DFT results

r2SCAN predicts that rhombohedral ordered Ga0.25Al1.75O3 (R-3) (T/K = 600) has a lattice thermal conductivity κ_L in the a direction of 8.8 W/(m·K), a lattice thermal conductivity κ_l in the b direction of 8.8 W/(m·K) and a κ_ph ∥ c of 9.5 W/(m·K).

r2SCAN predicts that monoclinic ScOF (P2_1/c) (T/K = 300) has a lattice thermal conductivity κ_L in the a direction of 6.3 W/(m·K), a lattice thermal conductivity κ_l in the b direction of 5.7 W/(m·K) and a κ_ph ∥ c of 6.7 W/(m·K).